Computed values

LAK on r2SCAN geometries gives an H atom (neighbours Zn at 1.74 Å (which has 4 O), Zn at 1.76 Å (4 O); nearest O at 2.30 and 2.36 Å) with the most spin in its sphere at interstitial H (charge 0; as H on metal; nearest metals Zn at 1.7 Å, Zn at 1.8 Å, In at 3.0 Å, In at 3.1 Å and Zn at 3.2 Å) in amorphous In-Zn mixed oxide with a molar In-to-Zn ratio of 1:1 (remark: a learned potential made the glass; the structure isn't a minimum in HSE06; this form is never the stable one in HSE06) a ¹H a_iso of 674 MHz, a ¹H A-tensor principal value (smallest by absolute value) of 672 MHz, a ¹H HFCC (intermediate-magnitude principal component) of 675 MHz and a principal value of A(¹H) with the largest magnitude of 676 MHz.
transition-state theory on optB88-vdW//r2SCAN+rVV10 gives the reaction Hf(NMe2)4 → Hf(NMe2)3* + NMe2* (Hf(NMe2)4 = tetrakis(dimethylamido)hafnium) at a full inhibitor layer of thiophene (bound by thiophene → C4H4S*; 2.5 per nm²) on bare ruthenium(0001) (1.57 nm² supercell, gas pressure 10 Pa) (remark: not checked against measurements; from a constrained structure, not a true saddle; with estimated vibrations) a log10 of the net turnover frequency in s⁻¹ at 150 °C, neglecting competing reactions of -24.2, a log10 of the net turnover frequency in s⁻¹ at 250 °C, neglecting competing reactions of -20.9 and a log10 of the net turnover frequency in s⁻¹ at 350 °C, neglecting competing reactions of -18.6.
harmonic transition-state theory on optB88-vdW//rev-vdW-DF2 predicts that the reaction MoO2(NH2)* → MoO(NH)(OH)* on Mo/N-terminated β-Mo2N(001) (remark: the same calculation in rev-vdW-DF2 missed its lab check on barriers) has a log10 k_fwd (s⁻¹) at 200 °C of -2.4, a log10 k_fwd (s⁻¹) at 300 °C of 0.3, a log10 k_fwd (s⁻¹) at 400 °C of 2.2 and a decadic logarithm of the backward rate coefficient in s⁻¹ at 300 °C of 5.8.
scalar-relativistic r2SCAN predicts that a neutral Al atom interacting with a neutral Cu atom in vacuum (Φ = V/V_C, with V_C the bare-nucleus Coulomb repulsion, lowest electronic state found) (remark: not checked against measurements) has a screening function at an interatomic distance of 0.2 Å of 0.265, a screening function at an interatomic distance of 0.25 Å of 0.211, a screening function at an interatomic distance of 0.3 Å of 0.165, a screening function at an interatomic distance of 0.35 Å of 0.130, a screening function at an interatomic distance of 0.4 Å of 0.104 and a screening function at an interatomic distance of 0.45 Å of 0.0837.
HSE06 on r2SCAN geometries predicts that an O atom (bonded to 2 In, 1 Ga and 1 Zn at 1.84 to 2.25 Å) in low-density amorphous structure of InGaZnO4 at 5.53 grams per cubic centimetre (quenched sample no. 2, free of defects) (remark: such values missed their lab check; a learned potential made the glass) has a ¹⁷O quadrupolar coupling constant C_Q of -2.01 MHz.
r2SCAN-D4//ωB97X-D3(BJ) gives the gas-phase dissociative ionization e⁻ + ZrCl2(NMe2) → ZrCl2 + NMe2⁺ + 2 e⁻ (remark: not checked against measurements; a ground state's spin is unsure; the ion is taken intact, though it has a lower isomer) a reaction threshold energy from thermochemistry at 0 K of 12.57 eV.
HSE06 gives a gallium–phosphorus divacancy (VGa–VP) in zinc-blende gallium monophosphide (No. 216) (most stable geometry for each charge state) (remark: not checked against measurements) an Ω_rel at q = 0 of 1.3 Å3, a strain derivative of the formation energy in charge state 0 under tensile biaxial strain in the (001) plane of -8 meV/%, a rate of change of the formation energy with uniaxial-stress tensile strain along [110], q = 0, lowest value over orientations of -21 meV/% and a rate of change of the formation energy with uniaxial-stress tensile strain along [110], q = 0, highest value over orientations of 13 meV/%.
PBEsol gives wurtzite AlN with As on 4.17% of the anion sites (stress-free, Al48N46As2 cell) (remark: not checked against measurements) a cell length a of 3.149 Å and a c of 5.038 Å.
r2SCAN+rVV10 gives a freestanding HfO2 membrane with (011) faces and 8 cation layers, derived from the polar oIII polymorph (Pca2_1) (polar axis [001], F-substituted surfaces, 3 O per 37 Å² on each face exchanged for 2 F apiece) (remark: not checked against measurements) a ⟨d_M–O⟩ for μ_3-O at the positive polar surface of 2.09 Å and an average q_Bader of O bound to 3 cations (P+ face) of -1.29 e.
RPBE//rev-vdW-DF2 predicts that SiH2Br2* on Si-terminated HfSi(210) (cell axes b < c < a) (remark: the same calculation in rev-vdW-DF2 missed its lab check on binding energies; some starts fell apart, so it may be short-lived) has a Gibbs free energy change on adsorption (harmonic) at 200 °C and 10 Pa of 0.40 eV, a Gibbs free energy change on adsorption (harmonic) at 300 °C and 10 Pa of 0.66 eV and a Gibbs free energy change on adsorption (harmonic) at 400 °C and 10 Pa of 0.91 eV.
optB88-vdW//rev-vdW-DF2 predicts that an adlayer of OH on Co/Si-terminated CoSi(100) (1.17 nm² cell) (remark: not checked against measurements) has a mean formation energy per adsorbate at 0.9 per nm², against H2O(g) and H2(g) of -0.91 eV, a mean formation energy per adsorbate at 3.4 per nm², against H2O(g) and H2(g) of -0.89 eV and a mean formation energy per adsorbate at 5.1 per nm², against H2O(g) and H2(g) of -0.86 eV.
r2SCAN+rVV10 gives a single Ru adatom on Pd-substituted Mo(110) (Pd in 1/4 of the top layer) (remark: this method missed its lab check on metal adatoms; the added element's arrangement is assumed) an energy change on adsorbing an isolated atom on the surface (negative if bound) of -6.080 eV.
PBEsol on r2SCAN+rVV10 geometries predicts that a ferroelectric Pca2_1 Hf0.5Zr0.5O2(001) film sandwiched between Mo(110) electrodes under short-circuit conditions (8 cation planes thick, ordered alloy, bcc Mo strained to fit the film, abrupt single-domain model, polarization counted from cubic fluorite, with Ti in place of all the outermost cations at its top interface) (remark: not checked against measurements) has a ΔΦ_Bn (mean of top and bottom interfaces, up minus down polarization) of 0.43 eV and a [E(P↑) − E(P↓)]/A of -0.57 J m-2.
r2SCAN+rVV10 gives an O atom (in C5H13O2Si; bonded to C and Si; one of 2 alike) of the adsorbed product of the step Si-H* + Si(nPr)(OMe)3 → Si-Si(nPr)(OMe)2* + MeOH on H-terminated Si(100)-(2×1) (one H per dimer atom) (surface coverage 0.85 nm⁻²) (remark: the product may have lower forms) a d(O–C) of 1.42 Å, a d(O–Si) of 1.65 Å and a height above the topmost non-hydrogen atom of the adsorbate-free surface of 2.1 Å.
HSE06 on r2SCAN+rVV10 geometries predicts that t-phase ZrO2 (space group P42/nmc) with 6.25 cation% Ce (polar-phase (001) in-plane lattice, ε_∥ = +1%, this phase in its lowest-energy epitaxial orientation, single quasirandom Zr30Ce2O64 supercell) (remark: not checked against measurements) has a calculated band gap (counting any defect levels) of 4.2 eV.
LDA predicts that planar-constrained hexagonal h-ZnO with 33.3% of the cations replaced by Mg (lattice-matched in plane to wurtzite (0001), biaxially strained by -1%, one SQS supercell (Zn32Mg16O48)) (remark: not checked against measurements) has an energy relative to the wurtzite film of 270.1 meV per formula unit.